{"formula": "an extra Ti atom in amorphous Ir45Ta55", "case": "relaxed from the largest voids, mean over sites", "xc": "PBEsol on r2SCAN geometries", "remark": "not checked against measurements; a learned potential made the glass", "solution energy (against bulk Ti) [eV]": -0.30, "solution energy at the easiest hop's saddle (against bulk Ti) [eV]": 1.13}
{"formula": "monoclinic HfO2", "sg": "P21/c", "case": "S on O's site next to a vacancy of O, on the O site with 3 Hf neighbours at a mean 2.08 Å and the O site with 3 Hf neighbours at a mean 2.08 Å, net spin 1 μB at charge +1 and 0 μB at charge 0, in a metastable form at charge 0", "xc": "DD-r2SCAN", "remark": "the host also self-traps holes; such values missed their lab check", "vertical emission energy if radiative (hole capture at charge 0) [eV]": 4.04, "vertical photoionization energy (hole release from charge +1) [eV]": 5.87}
{"formula": "amorphous In2O3", "case": "In atom (bonded to 5 O; 3.72 Å from the defect) at an O vacancy (charge +2; the missing O was bonded to 3 In; nearest metals In at 2.0 Å, In at 2.1 Å, In at 2.2 Å, In at 3.4 Å and In at 3.6 Å)", "xc": "HSE06 on r2SCAN geometries", "remark": "such values missed their lab check, which had only other elements; a learned potential made the glass", "quadrupole coupling C_Q of ¹¹⁵In [MHz]": -118}
{"formula": "GaP", "case": "Cr-on-Ga substitution (Cr_Ga), charge -2, spin 5/2, about Td symmetry, nucleus: Ga with 4 P at 2.36 to 2.37 Å, 5.44 Å from the atom with the most spin, mean of 6 alike", "xc": "r2SCAN on HSE06 geometries", "net spin on the atom (in its Voronoi cell) [electrons]": 0.001}
{"formula": "4H-SiC", "sg": "P63mc", "case": "Sc on Si's site next to vanadium (V, which isn't a vacancy) on Si's site, in its lowest form at each charge", "xc": "DD-r2SCAN", "remark": "its two charges lie on unlike sites or axes; not checked against measurements", "transition level above valence band (+1/0) [eV]": 0.23, "pressure coefficient of the transition level's height above the valence band (+1/0) [meV/GPa]": 3, "pressure coefficient of the transition level's depth below the conduction band (+1/0) [meV/GPa]": 0}
{"formula": "SiMe2Cl2 adsorbed on Si(111), with one H on each top Si atom", "case": "coverage 0.87 per nm², intact", "xc": "HSE06-D3//r2SCAN+rVV10", "remark": "not checked against measurements", "adsorption energy (negative if bound) [eV]": -0.40}
{"formula": "stibnite Sb2S3", "case": "vanadium-on-Sb substitution, at the 4c position, 5 × S at ⟨d⟩ = 2.70 Å", "xc": "HSE06", "distance from the V atom to its nearest neighbour, S (charge +2) [Å]": 2.05, "displacement of the V atom from the lattice site (charge +2) [Å]": 0.75, "distance from the V atom to its nearest neighbour, S (charge +1) [Å]": 2.08, "displacement of the V atom from the lattice site (charge +1) [Å]": 0.74, "distance from the V atom to its nearest neighbour, S (charge 0) [Å]": 2.35, "displacement of the V atom from the lattice site (charge 0) [Å]": 0.34}
{"formula": "the gas-phase ion-pair formation e⁻ + B(NMe2) → B⁻ + NMe2⁺ (rearranged) + e⁻", "xc": "B2GP-PLYP-D3(BJ)//ωB97X-D3(BJ)", "remark": "not checked against measurements", "thermochemical threshold energy at 0 K [eV]": 10.64}